Q: What does r2SCAN meta-GGA give for PtAu2Al6 (space group Immm)?
A: The formation energy is -0.65 eV/atom.

Task: estimate the HSE06 hybrid DFT result for HgCd3In2As2S4 (space group Pm).
Answer: formation energy -0.55 eV/atom

Q: What does r²SCAN+rVV10 give for GaHfIN (space group Cmcm)?
A: The formation energy is -1.17 eV/atom.

Task: estimate the r2SCAN meta-GGA result for Al2MgN4Si (space group I-42m).
Answer: formation energy -1.46 eV/atom

Q: What does r2SCAN meta-GGA give for LaNaPb2Se5Sn (space group P1)?
A: The formation energy is -1.16 eV/atom.

Task: estimate the r²SCAN+rVV10 result for O4SbV (space group P21/m).
Answer: formation energy -2.09 eV/atom

Task: estimate the r²SCAN+U result for Cu3CdO4 (space group Pm-3n).
Answer: formation energy -0.88 eV/atom

Q: What does r2SCAN meta-GGA give for Al2Ge2SrZn2 (space group R-3m)?
A: The formation energy is -0.19 eV/atom.

Task: estimate the r²SCAN+D4 result for GaIrSe3 (space group R3m).
Answer: formation energy -0.51 eV/atom

Task: estimate the r²SCAN+rVV10 result for AgGa2NaTe4 (space group I-42m).
Answer: formation energy -0.43 eV/atom

Q: What does r2SCAN meta-GGA give for CaCo2Si2 (space group I4/mmm)?
A: The formation energy is -0.55 eV/atom.

Task: estimate the r2SCAN meta-GGA result for CScSiTc2 (space group Cmcm).
Answer: formation energy -0.54 eV/atom